DFT results

compound  space group  functional  remark  ΔH_mix relative to InAs (F-43m) and InSb (F-43m) [meV per atom]
In4Sb3As  P-43m  LDA  doubtful: it includes the strain energy of another functional's geometry  15.03